Within r²SCAN, fluorite-type NbH2 (Fm-3m) is found to have a total magnetic moment per atom of 0.00 μB per atom.